{"formula": "MoReSSe3", "sg": "P3m1, #156", "xc": "r2SCAN", "density of states within about 0.2 eV of the Fermi energy [states/eV per atom]": 0.567}
{"formula": "WN", "sg": "P6_3mc, #186", "case": "(0001) plane strained biaxially by +3%, remaining dimensions unchanged", "xc": "r2SCAN", "density of states within about 0.2 eV of the Fermi energy [states/eV per atom]": 0.759, "average vF [10⁵ m/s]": 3.599, "strain energy per atom [meV atom⁻¹]": 38.67, "half-trace of the in-plane stress tensor (compression negative) [GPa]": 16.55}